Calculated properties

## near-interface Si dangling bond with three C neighbours at nitrided SiO2 on the (0001) and (000-1) faces of 4H-SiC, 0.7 Å into the 4H-SiC from interface 1, the Si face, (0001), of 4H-SiC against nitrided SiO2, total charge 0, reaction: Si-H + NH3 → Si-NH2 + H2
HISS results
remark: one path at one site in one model; an end point may not be fully relaxed; not checked against measurements
E(TS) w.r.t. isolated passivated site (q = 0) + gas-phase NH3: 1.75 eV
final-state energy minus the summed energies of the separate neutral passivated site and gas-phase NH3 molecule: 1.42 eV